Calculated properties

crystal	symmetry	method	result
spinel In2CdO4	Fd-3m	DFT (r2SCAN)	average second-order on-site IFC of Cd atoms 137 N/m; average second-order on-site IFC of In atoms 270 N/m; average second-order on-site IFC of O atoms 178 N/m
Rb5TlCl6 (rubidium thallium chloride)	C2/m	r2SCAN+rVV10	average second-order on-site IFC of Rb atoms 35 N/m; average second-order on-site IFC of Tl atoms 25 N/m; average second-order on-site IFC of Cl atoms 31 N/m
murdochite-type MnMg6O8	-	r2SCAN+U	average second-order on-site IFC of Mg atoms 187 N/m; average second-order on-site IFC of Mn atoms 529 N/m; average second-order on-site IFC of O atoms 218 N/m
NZP-type CaZr4P6O24	-	DFT (r2SCAN)	average second-order on-site IFC of Ca atoms 86 N/m; average second-order on-site IFC of Zr atoms 407 N/m; average second-order on-site IFC of P atoms 1019 N/m; average second-order on-site IFC of O atoms 351 N/m
Li3TeO4H	P2_1/m	r2SCAN+rVV10	average second-order on-site IFC of Li atoms 82 N/m; average second-order on-site IFC of H atoms 281 N/m; average second-order on-site IFC of Te atoms 543 N/m; average second-order on-site IFC of O atoms 254 N/m
Er2OS2	P2_1/c	DFT (r2SCAN)	average second-order on-site IFC of Er atoms 178 N/m; average second-order on-site IFC of O atoms 182 N/m; average second-order on-site IFC of S atoms 117 N/m
MgNiSnO4 (magnesium nickel tin oxide)	Imma	r2SCAN+U	average second-order on-site IFC of Mg atoms 179 N/m; average second-order on-site IFC of Ni atoms 209 N/m; average second-order on-site IFC of Sn atoms 450 N/m; average second-order on-site IFC of O atoms 213 N/m
PdO2 (palladium oxide)	P6_3mc	r2SCAN+rVV10	average second-order on-site IFC of Pd atoms 596 N/m; average second-order on-site IFC of O atoms 251 N/m
CaCrTiP3O12	R3c	r2SCAN+U	average second-order on-site IFC of Ca atoms 113 N/m; average second-order on-site IFC of Cr atoms 390 N/m; average second-order on-site IFC of Ti atoms 397 N/m; average second-order on-site IFC of P atoms 1003 N/m; average second-order on-site IFC of O atoms 357 N/m
Ba2InO3Br	P4/nmm	DFT (r2SCAN)	average second-order on-site IFC of Ba atoms 98 N/m; average second-order on-site IFC of In atoms 265 N/m; average second-order on-site IFC of O atoms 120 N/m; average second-order on-site IFC of Br atoms 51 N/m
Ca2NAt	R-3m	DFT (r2SCAN)	average second-order on-site IFC of Ca atoms 90 N/m; average second-order on-site IFC of N atoms 88 N/m; average second-order on-site IFC of At atoms 65 N/m
Mg3Nb2O8 (magnesium niobium oxide)	C2/m	DFT (r2SCAN)	average second-order on-site IFC of Mg atoms 162 N/m; average second-order on-site IFC of Nb atoms 716 N/m; average second-order on-site IFC of O atoms 239 N/m
C5H4CoNO3P	P2_1/c	r2SCAN+rVV10	average second-order on-site IFC of N atoms 643 N/m; average second-order on-site IFC of H atoms 232 N/m; average second-order on-site IFC of Co atoms 220 N/m; average second-order on-site IFC of C atoms 786 N/m; average second-order on-site IFC of P atoms 944 N/m; average second-order on-site IFC of O atoms 340 N/m
Zn3TeSe2	Cc	r2SCAN+rVV10	average second-order on-site IFC of Zn atoms 97 N/m; average second-order on-site IFC of Te atoms 139 N/m; average second-order on-site IFC of Se atoms 137 N/m
CaAl2O4	P21/m	DFT (r2SCAN)	average second-order on-site IFC of Ca atoms 153 N/m; average second-order on-site IFC of Al atoms 348 N/m; average second-order on-site IFC of O atoms 257 N/m
Ca2ScTaO6 (calcium scandium tantalum oxide)	P2_1/m	DFT (r2SCAN)	average second-order on-site IFC of Ca atoms 121 N/m; average second-order on-site IFC of Sc atoms 265 N/m; average second-order on-site IFC of Ta atoms 496 N/m; average second-order on-site IFC of O atoms 195 N/m